First-principles data

Formula & Case & Functional & Remark & Result \\
\hline
amorphous indium gallium zinc oxide with an atomic ratio of In:Ga:Zn = 1:3:6 & Zn atom (bonded to 5 O at 1.98 to 2.35 Å), quenched, defect-free, sample ID 3 & LAK on r2SCAN geometries & such values missed their lab check; a learned potential made the glass & zinc-67 quadrupolar coupling C_Q 30.0 MHz \\
amorphous indium gallium zinc oxide with an atomic ratio of In:Ga:Zn = 4:2:3 & Zn atom (neighbours O at 1.94, 2.06 and 2.08 Å; H at 1.63 Å; nearest metal In at 3.13 Å; 1.63 Å from the defect) at interstitial H (charge -1; as H on metal; nearest metals Zn at 1.6 Å, In at 1.9 Å, In at 2.4 Å, In at 3.1 Å and In at 3.2 Å) & HSE06 on r2SCAN geometries & such values missed their lab check; a learned potential made the glass; usually not the lowest form at this charge; includes a lasting rearrangement of the glass & zinc-67 quadrupolar coupling C_Q -20.0 MHz; EFG tensor asymmetry 0.46 \\
amorphous In-Zn oxide (In:Zn = 1:2) & Zn atom (bonded to 4 O; 3.94 Å from the defect) at interstitial H (charge -1; as H on metal; nearest metals Zn at 1.6 Å, In at 1.9 Å, Zn at 2.7 Å, Zn at 2.8 Å and Zn at 2.8 Å) & HSE06 on r2SCAN geometries & such values missed their lab check; a learned potential made the glass; the structure isn't a minimum in HSE06; usually not the lowest form at this charge & zinc-67 quadrupolar coupling C_Q 26.4 MHz \\
amorphous form of InGaZnO4 & Zn atom (bonded to 4 O; 3.84 Å from the defect) at interstitial H (charge +1; as a hydroxyl; nearest metals Zn at 2.4 Å, Zn at 2.5 Å, Zn at 2.6 Å, In at 2.7 Å and Zn at 2.9 Å) & HSE06 on r2SCAN geometries & such values missed their lab check; a learned potential made the glass; includes a lasting rearrangement of the glass & zinc-67 quadrupolar coupling C_Q -28.0 MHz \\
amorphous In-Ga-Zn oxide (In:Ga:Zn = 5:1:6) & Zn atom (bonded to 4 O; 3.23 Å from the defect) at an O vacancy (charge 0; the missing O was bonded to 2 In and 1 Ga; nearest metals Ga at 1.5 Å, In at 1.8 Å, Zn at 3.2 Å, In at 3.3 Å and Zn at 3.4 Å) & r2SCAN meta-GGA & such values missed their lab check; a learned potential made the glass; includes a lasting rearrangement of the glass & zinc-67 quadrupolar coupling C_Q 27.0 MHz; EFG tensor asymmetry 0.67 \\
amorphous indium gallium zinc oxide with an atomic ratio of In:Ga:Zn = 1:1:4 & Zn atom (bonded to 4 O; to 5 O without the defect; 2.56 Å from the defect) at an O vacancy (charge +2; the missing O was bonded to 1 Ga and 3 Zn; nearest metals Zn at 2.2 Å, Zn at 2.4 Å, Ga at 2.4 Å, Zn at 2.6 Å and Ga at 3.1 Å) & LAK on r2SCAN geometries & such values missed their lab check; a learned potential made the glass & zinc-67 quadrupolar coupling C_Q 27.9 MHz \\
amorphous indium gallium zinc oxide with an atomic ratio of In:Ga:Zn = 1:2:1 & Zn atom (bonded to 4 O; 2.37 Å from the defect) at an O vacancy (charge +2; the missing O was bonded to 1 Ga and 3 Zn; nearest metals Zn at 2.2 Å, Zn at 2.4 Å, Ga at 2.7 Å, Zn at 2.9 Å and In at 3.5 Å) & HSE06 on r2SCAN geometries & such values missed their lab check; a learned potential made the glass & zinc-67 quadrupolar coupling C_Q 46.4 MHz \\
amorphous indium gallium zinc oxide with an atomic ratio of In:Ga:Zn = 1:1:2 & Zn atom (bonded to 4 O; 3.73 Å from the defect) at an O vacancy holding two H (charge +2; as one H on metal and a hydroxyl; the missing O was bonded to 3 In and 1 Zn; nearest metals Zn at 1.9 Å, In at 2.0 Å, In at 2.3 Å, In at 2.9 Å and Zn at 3.7 Å) & HSE06 on r2SCAN geometries & such values missed their lab check; a learned potential made the glass & zinc-67 quadrupolar coupling C_Q -38.4 MHz \\
amorphous Ga-Zn-O with Ga:Zn = 1:5 & Zn atom (bonded to 4 O at 1.96 to 2.10 Å), quenched, defect-free, sample ID 1 & LAK on r2SCAN geometries & such values missed their lab check; a learned potential made the glass & zinc-67 quadrupolar coupling C_Q 26.9 MHz \\
amorphous In-Zn-O with In:Zn = 1:1 & Zn atom (bonded to 5 O; to 4 O without the defect; 3.95 Å from the defect) at interstitial H (charge -1; as a hydroxyl; nearest metals In at 2.6 Å, In at 2.6 Å, Zn at 2.7 Å, In at 2.7 Å and In at 2.9 Å) & LAK on r2SCAN geometries & such values missed their lab check; a learned potential made the glass; it may ionize in a larger cell; metals trap two of the electrons, and in HSE06 such forms are almost never as stable as charge +1 & zinc-67 quadrupolar coupling C_Q 11.0 MHz \\
amorphous In-Ga-Zn oxide (In:Ga:Zn = 2:1:2) & Zn atom (bonded to 4 O; 3.38 Å from the defect) at an O vacancy (charge 0; the missing O was bonded to 1 In, 1 Ga and 2 Zn; nearest metals Zn at 1.6 Å, Ga at 1.8 Å, Zn at 1.8 Å, In at 2.9 Å and Zn at 3.4 Å) & r2SCAN meta-GGA & such values missed their lab check; a learned potential made the glass & zinc-67 quadrupolar coupling C_Q 36.2 MHz; EFG tensor asymmetry 0.36 \\
amorphous indium gallium zinc oxide with an atomic ratio of In:Ga:Zn = 4:1:1 & Zn atom (bonded to 4 O; 3.97 Å from the defect) at interstitial H (charge -1; as H on metal; nearest metals Zn at 1.6 Å, In at 1.8 Å, In at 3.0 Å, Ga at 3.2 Å and In at 3.2 Å) & HSE06 on r2SCAN geometries & such values missed their lab check; a learned potential made the glass; usually not the lowest form at this charge & zinc-67 quadrupolar coupling C_Q -16.4 MHz \\
amorphous In-Zn oxide (In:Zn = 1:5) & Zn atom (bonded to 4 O; 3.07 Å from the defect) at an O vacancy (charge +2; the missing O was bonded to 4 Zn; nearest metals Zn at 1.9 Å, Zn at 2.3 Å, Zn at 2.3 Å, Zn at 2.6 Å and Zn at 3.1 Å) & r2SCAN meta-GGA & such values missed their lab check; a learned potential made the glass & zinc-67 quadrupolar coupling C_Q 20.9 MHz; EFG tensor asymmetry 0.76 \\
amorphous Ga-Zn oxide (Ga:Zn = 1:2) & Zn atom (bonded to 4 O; 3.30 Å from the defect) at an O vacancy holding one H (charge +1; as H on metal; the missing O was bonded to 2 Ga and 1 Zn; nearest metals Ga at 1.7 Å, Zn at 2.9 Å, Ga at 3.0 Å, Zn at 3.4 Å and Zn at 3.4 Å) & LAK on r2SCAN geometries & such values missed their lab check; a learned potential made the glass & zinc-67 quadrupolar coupling C_Q 37.5 MHz \\
amorphous In-Zn oxide (In:Zn = 2:1) & Zn atom (bonded to 5 O at 1.96 to 2.07 Å), defect-free, quenched sample 2 & r2SCAN meta-GGA & such values missed their lab check; a learned potential made the glass & zinc-67 quadrupolar coupling C_Q -11.3 MHz; EFG tensor asymmetry 0.87 \\
amorphous indium gallium zinc oxide with an atomic ratio of In:Ga:Zn = 2:1:1 & Zn atom (bonded to 4 O; 3.46 Å from the defect) at an O vacancy holding two H (charge 0; as two H on metals; the missing O was bonded to 1 In, 1 Ga and 2 Zn; nearest metals In at 1.9 Å, Ga at 2.0 Å, Zn at 2.1 Å, Zn at 2.2 Å and Zn at 3.6 Å) & HSE06 on r2SCAN geometries & such values missed their lab check; a learned potential made the glass & zinc-67 quadrupolar coupling C_Q 24.5 MHz \\
amorphous indium gallium zinc oxide with an atomic ratio of In:Ga:Zn = 3:1:2 & Zn atom (bonded to 4 O at 1.96 to 2.08 Å), quenched, defect-free, sample ID 1 & LAK on r2SCAN geometries & such values missed their lab check; a learned potential made the glass & zinc-67 quadrupolar coupling C_Q 19.6 MHz \\
amorphous In-Zn-O with In:Zn = 1:3 & Zn atom (bonded to 4 O; 2.92 Å from the defect) at an O vacancy (charge +2; the missing O was bonded to 2 In and 1 Zn; nearest metals In at 2.3 Å, Zn at 2.3 Å, In at 2.7 Å, Zn at 2.8 Å and Zn at 2.9 Å) & LAK on r2SCAN geometries & such values missed their lab check; a learned potential made the glass & zinc-67 quadrupolar coupling C_Q -23.5 MHz \\
amorphous indium gallium zinc oxide with an atomic ratio of In:Ga:Zn = 1:3:2 & Zn atom (bonded to 4 O at 1.92 to 2.06 Å) (the lower in coupling of 2 such), quenched, defect-free, sample ID 3 & r2SCAN meta-GGA & such values missed their lab check; a learned potential made the glass & zinc-67 quadrupolar coupling C_Q 11.4 MHz; EFG tensor asymmetry 0.54 \\
amorphous Ga-Zn-O with Ga:Zn = 5:1 & Zn atom (bonded to 4 O at 1.93 to 2.32 Å), quenched, defect-free, sample ID 1 & LAK on r2SCAN geometries & such values missed their lab check; a learned potential made the glass & zinc-67 quadrupolar coupling C_Q 29.5 MHz \\
amorphous indium gallium zinc oxide with an atomic ratio of In:Ga:Zn = 5:1:3 & Zn atom (bonded to 3 O; to 4 O without the defect; 2.32 Å from the defect) at an O vacancy holding one H (charge +1; as H on metal; the missing O was bonded to 1 Ga and 2 Zn; nearest metals Ga at 1.8 Å, Zn at 2.0 Å, Zn at 2.3 Å, Zn at 2.9 Å and Zn at 3.2 Å) & r2SCAN meta-GGA & such values missed their lab check; a learned potential made the glass & zinc-67 quadrupolar coupling C_Q 46.5 MHz; EFG tensor asymmetry 0.67 \\